Computed values

LAK on r2SCAN geometries gives an O atom (bonded to 1 In, 1 Ga and 2 Zn; to 1 In, 1 Ga and 1 Zn without the defect; 3.07 Å from the defect) at interstitial H (charge -1; as a hydroxyl; nearest metals Zn at 2.4 Å, In at 2.6 Å, In at 2.7 Å, In at 3.0 Å and In at 3.3 Å) in amorphous mixed oxide of indium, gallium and zinc in the atomic proportions 4:1:1 (remark: such values missed their lab check; a learned potential made the glass; metals trap two of the electrons, and in HSE06 such forms are almost never as stable as charge +1; includes a lasting rearrangement of the glass) a ¹⁷O quadrupolar coupling constant C_Q of -2.69 MHz.
HSE06 on r2SCAN geometries predicts that an O atom (bonded to 1 In and 2 Zn; 3.26 Å from the defect) at interstitial H (charge +1; as a hydroxyl; nearest metals Zn at 2.4 Å, In at 2.6 Å, Zn at 2.8 Å, In at 2.9 Å and In at 2.9 Å) in amorphous In-Zn oxide (In:Zn = 2:1) (remark: such values missed their lab check; a learned potential made the glass) has a ¹⁷O quadrupolar coupling constant C_Q of -1.91 MHz.
LAK on r2SCAN geometries gives an O atom (bonded to 2 Ga and 2 Zn; 3.02 Å from the defect) at interstitial H (charge -1; as a hydroxyl; nearest metals Zn at 2.4 Å, Ga at 2.5 Å, In at 2.6 Å, Zn at 2.7 Å and Zn at 2.7 Å) in amorphous mixed oxide of indium, gallium and zinc in the atomic proportions 1:4:1 (remark: such values missed their lab check; a learned potential made the glass; it may ionize in a larger cell; metals trap two of the electrons, and in HSE06 such forms are almost never as stable as charge +1) a ¹⁷O quadrupolar coupling constant C_Q of 3.96 MHz.
LAK on r2SCAN geometries gives an O atom (bonded to 2 In and 2 Ga; 3.07 Å from the defect) at an O vacancy (charge 0; the missing O was bonded to 4 In; nearest metals In at 1.8 Å, In at 2.1 Å, In at 2.3 Å, In at 2.7 Å and Ga at 3.7 Å) in non-crystalline In-Ga oxide of metal composition In:Ga = 2:1 (remark: such values missed their lab check; a learned potential made the glass) a ¹⁷O quadrupolar coupling constant C_Q of 3.02 MHz.
HSE06 on r2SCAN geometries predicts that an O atom (neighbours Zn at 1.86 Å (which has 4 O), Zn at 1.98 Å (3 O), In at 2.07 Å (5 O); 2.67 Å from the defect) at interstitial H (charge -1; as H on metal; nearest metals Zn at 1.6 Å, In at 2.2 Å, Zn at 2.4 Å, Zn at 3.1 Å and In at 3.3 Å) in non-crystalline In-Zn oxide of metal composition In:Zn = 1:2 (remark: such values missed their lab check; a learned potential made the glass; usually not the lowest form at this charge) has a ¹⁷O quadrupolar coupling constant C_Q of 3.92 MHz and an EFG tensor asymmetry of 0.38.
r2SCAN with semicore states gives an O atom (bonded to 1 In and 3 Zn at 1.94 to 2.13 Å) in non-crystalline In-Zn oxide of metal composition In:Zn = 1:5 (sample 4, generated by quenching, no defect introduced) (remark: such values missed their lab check; a learned potential made the glass) a ¹⁷O quadrupolar coupling constant C_Q of 1.74 MHz.
r2SCAN with semicore states gives an O atom (bonded to 2 Ga and 1 Zn at 1.86 to 2.01 Å) in non-crystalline Ga-Zn oxide of metal composition Ga:Zn = 1:1 (sample 3, generated by quenching, no defect introduced) (remark: such values missed their lab check; a learned potential made the glass) a ¹⁷O quadrupolar coupling constant C_Q of -4.94 MHz.
LAK on r2SCAN geometries predicts that an O atom (bonded to 4 Zn; 3.49 Å from the defect) at an O vacancy (charge +2; the missing O was bonded to 4 Zn; nearest metals Zn at 2.1 Å, Zn at 2.4 Å, Zn at 2.6 Å, Zn at 3.0 Å and Ga at 3.2 Å) in non-crystalline Ga-Zn oxide of metal composition Ga:Zn = 1:5 (remark: such values missed their lab check; a learned potential made the glass; includes a lasting rearrangement of the glass) has a ¹⁷O quadrupolar coupling constant C_Q of 2.99 MHz.
LAK on r2SCAN geometries gives an O atom (bonded to 2 In, 1 Ga and 1 Zn; 2.64 Å from the defect) at an O vacancy holding one H (charge +1; as H on metal; the missing O was bonded to 2 In and 1 Ga; nearest metals In at 2.1 Å, In at 2.3 Å, Ga at 2.7 Å, Zn at 3.0 Å and Ga at 3.2 Å) in amorphous mixed oxide of indium, gallium and zinc in the atomic proportions 2:1:3 (remark: such values missed their lab check; a learned potential made the glass; includes a lasting rearrangement of the glass) a ¹⁷O quadrupolar coupling constant C_Q of -3.20 MHz.
LAK on r2SCAN geometries gives an O atom (bonded to 1 In and 2 Zn; 2.71 Å from the defect) at an O vacancy (charge +2; the missing O was bonded to 2 In and 2 Zn; nearest metals In at 2.4 Å, In at 2.5 Å, Zn at 2.5 Å, Zn at 2.9 Å and Zn at 2.9 Å) in amorphous In-Zn oxide (In:Zn = 1:3) (remark: such values missed their lab check; a learned potential made the glass) a ¹⁷O quadrupolar coupling constant C_Q of 4.68 MHz.
LAK on r2SCAN geometries gives an O atom (bonded to 1 In and 2 Zn; to 2 In and 2 Zn without the defect; 3.56 Å from the defect) at an O vacancy holding one H (charge -1; as H on metal; the missing O was bonded to 2 In and 2 Zn; nearest metals Zn at 1.7 Å, Zn at 2.0 Å, In at 2.1 Å, In at 2.1 Å and In at 3.1 Å) in amorphous mixed oxide of indium, gallium and zinc in the atomic proportions 1:1:2 (remark: such values missed their lab check; a learned potential made the glass; it may ionize in a larger cell; metals trap two of the electrons, and in HSE06 such forms are almost never as stable as charge +1) a ¹⁷O quadrupolar coupling constant C_Q of -3.65 MHz.
DFT-r2SCAN predicts that an O atom (bonded to 2 Ga and 1 Zn; 2.87 Å from the defect) at interstitial H (charge +1; as a hydroxyl; nearest metals Ga at 2.4 Å, Ga at 2.5 Å, Zn at 2.5 Å, Ga at 2.6 Å and Ga at 3.4 Å) in non-crystalline Ga-Zn oxide of metal composition Ga:Zn = 2:1 (remark: such values missed their lab check; a learned potential made the glass; includes a lasting rearrangement of the glass) has a ¹⁷O quadrupolar coupling constant C_Q of 5.75 MHz and an EFG tensor asymmetry of 0.62.